Calculated properties

## CH<sub>3</sub>CNCH<sub>3</sub>(ads) on the mixed Ni–Si termination of NiSi(010) (unit cell edges b < a < c)
rev-vdW-DF2 results
nearest-neighbour C_ads–Si_surf distance: 1.91 angstrom
nearest-neighbour N_ads–Si_surf distance: 1.86 angstrom
intra-adsorbate C–C bond length: 1.50 angstrom
longest C-N bond length in the adsorbate: 1.47 angstrom